Simulation summary

crystal	symmetry	system	functional	volume per atom [Å³ per atom]
Hg1 S2 Te3 Zn4	Cm, monoclinic	(001) biaxial strain, ε = -2.25%	DFT-PBEsol	24.8